crystal, symmetry, system, theory, remark, result
H3O⁺-mediated Si–C bond hydrolysis in Si(OH)3–CH3 (low-k SiCOH cluster model) in aqueous solution, -, "no extra explicit H2O, [etchant] = 1 M, direct route, no adduct", ωB97M-V/SMD//B3LYP-D4, this method missed its lab check; a structure keeps a stray imaginary mode; with so few waters the barrier may be far off, "gas-phase ΔEel part of the activation Gibbs energy at 25 °C 158.3 kJ/mol; solvation part of ΔG_act (continuum model, T = 25 °C) -19.1 kJ/mol; zero-point energy contribution to the Gibbs free energy of activation at 25 °C -12.5 kJ/mol; thermal contribution to the activation enthalpy (excluding zero-point energy) at 25 °C -0.7 kJ/mol; entropy correction (-TΔS) to the Gibbs activation energy at 25 °C 3.0 kJ/mol"
"fluorinated rutile SnO2(110), with 9.3 F per nm²", -, "reaction Sn(Me2amd)2* + F* + H(Me2amd)(g) → Sn(Me2amd)3* + HF(g) (Me2amd = N,N'-dimethylacetamidinate) at a top Sn atom (originally bonded to 5 O and 1 F), 1.29 nm² cell", r²SCAN+rVV10, not checked against measurements; a state may be metastable; crowded by its periodic images; sensitive to the slab's thickness, ligand uptake energy (negative = exothermic) 1.93 eV
decomposition of adsorbed CHCHCHCC to adsorbed C2H2 and adsorbed CHCC on Hf/N-terminated HfN(100), -, -, r²SCAN+rVV10//rev-vdW-DF2, the same calculation in rev-vdW-DF2 missed its lab check, activation energy from the adsorbed reactant 1.03 eV
Al(N(CH3)2)2 adsorbed on Al/Co-terminated CoAl(110) precovered with 14.3 Al per nm², -, 0.91 nm² cell, rev-vdW-DF2, this method missed its lab check on clean surfaces, "formation energy taking Al(s), CH4(g), NH3(g) and H2(g) as the reference states 0.72 eV; adsorption energy difference from the bare surface (positive if weaker) -0.41 eV"
gas-phase dissociative electron attachment e⁻ + SbMe2(NiPr2) → SbMe2 + NiPr2⁻, -, -, B2GP-PLYP-D3(BJ)//ωB97X-D3(BJ), not checked against measurements, thermodynamic threshold energy at 0 K 1.48 eV
TiSi2, Fddd, "Re randomly substituted for Ti, c = 11.9/100 per lattice site, or 36% relative to Ti sites only", r²SCAN on PBEsol geometries, -, "g(EF), electronic density of states per atom at the Fermi level 0.32 states/(eV atom)"
transition state of the gas-phase protolysis Co(EtCp)2 + HCl → Co(EtCp)Cl + EtCpH, -, quartet path; EtCpH: 1-ethylcyclopentadiene, ωB97X-D3(BJ), -, bond-forming H···C distance 1.83 Å; Mayer bond order (MBO) of the H–C bond being formed 0.12
C, Fd-3m, "N_C–O_C complex, charge 0, spin 1/2, about Cs symmetry, nucleus: C with 4 C at 1.53 to 1.55 Å, 2.33 Å from the atom with the most spin", r²SCAN on HSE06 geometries, in a test radical the isotropic part was over 25% off the all-electron value, isotropic ¹³C hyperfine coupling constant 31.7 MHz; ¹³C anisotropic hyperfine parameter b (A∥ = a + 2b) 3.06 MHz
clean β-Ga2O3(010) slab, -, "ordered monolayer of the alcohol C8H18O (R-OH → RO* + H*, R = octyl, H* on a surface anion), grafting density 2.91 molecules/nm², 2 per simulation cell", rev-vdW-DF2, this kind of calculation missed its lab check; such changes were mostly too negative; includes a rearrangement of the surface, coating-induced work function change Δφ from the vacuum level shift under flat-band conditions -0.09 eV
a-In-Sn-Zn-O (In:Sn:Zn = 4:1:1) containing an H_i defect, -, "charge -1, H coordinated by 2 In (1.82 Å, 1.91 Å), nearest-neighbour O of H at 2.49 Å", r2SCAN meta-GGA, a learned potential made the glass; this method's wavenumbers just missed their lab check, highest harmonic wavenumber of H 1667 cm-1; net Bader charge of H -0.42 e
the reaction Ti(N(CH3)2)2Cl2* → Ti(N(CH3)2)2Cl* + Cl* on Al-terminated γ-TiAl(110) precovered with 7.3 Cl per nm², -, 1.37 nm² cell, harmonic transition-state theory on RPBE//rev-vdW-DF2, "the surface itself rearranges; the layer rearranges into a lower form than its reference; the layer has a lower arrangement that the search missed; the saddle has no imaginary mode on a rigid slab; counts from the reactant's rearranged layer; the top may be too high, as its layer is in a higher form than the reactant's; the search may have missed a lower arrangement of the layer; may include a further rebuilding of the surface; the layer is metastable; may be too fast, as any rise to the separated fragments isn't counted; the reactant is unbound in this method, so this means little", decadic logarithm of the forward rate coefficient in s⁻¹ at 200 °C -22.4; decadic logarithm of the forward rate coefficient in s⁻¹ at 300 °C -17.1; decadic logarithm of the forward rate coefficient in s⁻¹ at 400 °C -13.5
rock salt MgO, -, "interstitial Mn diffusion, path: the lowest for long-range travel, charge +2", r2SCAN meta-GGA, a rival form or path lies close; not checked against measurements, "pressure derivative of the migration barrier, dE_m/dP 0.3 Å^3"
amorphous gallium-zinc oxide (2:1 Ga:Zn), -, "Ga atom (bonded to 5 O; 2.49 Å from the defect) at interstitial H (charge -1; as H on metal; nearest metals Ga at 1.5 Å, Zn at 2.4 Å, Ga at 2.5 Å, Ga at 2.9 Å and Ga at 3.3 Å)", HSE06 on r²SCAN geometries, such values missed their lab check; a learned potential made the glass; usually not the lowest form at this charge, C_Q(⁷¹Ga) 22.4 MHz
dissociation of adsorbed CH3CH(CH3)OH into adsorbed CH3CH(CH3)O and H on Ir(111) with 1.9 preadsorbed Cp ligands per nm², -, slab cell with a surface area of 1.61 nm², rev-vdW-DF2, this method missed its lab check on clean surfaces' barriers; the layer has a lower arrangement that the search missed; any barrier to entering the layer is left out, ETS relative to the gas-phase reactant -0.09 eV
dimerized (100) surface of Si0.5Ge0.5 with (2×1) periodicity and one chlorine atom adsorbed on each dimer atom, -, "O atom (in OH; bonded to H, and to Si of the surface) of reacted H2O2 (split into 2 × OH (on Si)), adsorbate coverage of 0.82 per nm²", r²SCAN ΔSCF on r²SCAN+rVV10 geometries, one random arrangement of the alloy; other products may be lower, BE(O 1s) relative to E_vac of the surface prior to adsorption (single-line experimental calibration) 537.89 eV
Fe on W's site beside O on Se's site in free-standing monolayer 2H-WSe2, -, -, HSE06 hybrid DFT, "a hybrid suits the metal reservoir poorly; a lower bound, as the guest's own compounds aren't counted; not checked against measurements", "formation energy E_f (q = 0, W-rich, μ_Fe from bcc Fe, μ_O from O2 gas) 0.17 eV; formation energy E_f (q = 0, Se-rich, μ_Fe from bcc Fe, μ_O from O2 gas) -0.80 eV"
bare Cu(111), -, "O atom (bonded to C and Ge, and to Cu of the surface; O-C 1.42 Å, O-Ge 2.03 Å, O-surface Cu 1.99 Å; one of 2 alike) of intact adsorbed Ge(OMe)4, coverage 1.14 per nm²", r²SCAN ΔSCF on r²SCAN+rVV10 geometries, "not checked against measurements; at best metastable, as a reacted form is lower", "core-level O 1s binding-energy shift (relative to O bonded to C and Ge in gaseous Ge(OMe)4, after adding the adsorbate-free surface's work function) -2.63 eV; initial-state part of the O 1s shift (relative to O bonded to C and Ge in gaseous Ge(OMe)4, after adding the adsorbate-free surface's work function) 0.31 eV; final-state (screening) part of the O 1s shift (relative to O bonded to C and Ge in gaseous Ge(OMe)4, after adding the adsorbate-free surface's work function) -2.94 eV"
"amorphous multicomponent oxide with In, Ga and Zn cations in a mole ratio of 1:4:1", -, "O atom (bonded to 3 Ga; 3.27 Å from the defect) at interstitial H (charge -1; as a hydroxyl; nearest metals Ga at 2.4 Å, Ga at 2.4 Å, Ga at 2.5 Å, In at 2.6 Å and Ga at 2.8 Å)", LAK on r²SCAN geometries, "such values missed their lab check; a learned potential made the glass; metals trap two of the electrons, and in HSE06 such forms are almost never as stable as charge +1; includes a lasting rearrangement of the glass", oxygen-17 quadrupolar coupling C_Q 6.09 MHz
wurtzite AlN, P63mc, "P on Al's site, charge -2, Cs symmetry", RPBE at r²SCAN's lattice, -, mean P–N distance (defect P to 2 N neighbours) 1.852 Å
Sb on Si's site near the interface of SiO2 on Si(001) (model 3), -, "site in the amorphous SiO2 film, 1.2 Å off interface 2, CN = 4 (O)", TASK, one site in one model; includes a wider rearrangement of the stack; not converged with the cell's size; the same calculation in HSE06 missed its lab check, U_eff = E(q+1) + E(q−1) − 2E(q) at q = 0 0.29 eV
gas-phase dissociative ionization e⁻ + LaCl2(OiPr) → LaCl2 + OiPr⁺ (rearranged) + 2 e⁻, -, -, CCSD(T)//ωB97X-D3(BJ), not checked against measurements, thermodynamic threshold energy at 0 K 10.84 eV
amorphous Ga-Zn oxide (Ga:Zn = 5:1), -, "O atom (bonded to 3 Ga; 3.09 Å from the defect) at an O vacancy with one H 2.4 Å away (charge -1; as H on metal; the missing O was bonded to 3 Ga; the metals nearest to the vacant site are Ga at 1.5 Å, Ga at 1.7 Å, Ga at 2.1 Å, Ga at 3.1 Å and Zn at 3.4 Å)", r2SCAN meta-GGA, "not checked against measurements; a learned potential made the glass; metals trap two of the electrons; without the cell's charged background, about 0.2 eV higher per unit of positive charge; with the core hole its sign may differ", initial-state O 1s core-level binding energy shift relative to the O average in the defect-free film -0.12 eV; defect-induced initial-state shift in the O 1s binding energy of the same atom -0.11 eV
Ti2AlC, P63/mmc, "vacancy-assisted Ni migration, on the Al sublattice, in a pair with one Al vacancy", optB86b-vdW on r²SCAN geometries, not checked against measurements, binding energy of the solute–vacancy pair (positive values mean binding) 0.18 eV
initially unpassivated aluminum (100) surface with bromine adsorbed to an areal density of 12.6 atoms/nm², -, "removal of one surface atom as AlBr(g), 1.27 nm² slab cell", r²SCAN+rVV10, "not checked against measurements; a rebuilt layer, which a real surface needn't reach; an upper bound", "minimum removal energy over the sites sampled, any ligands coming from the surface 1.85 eV"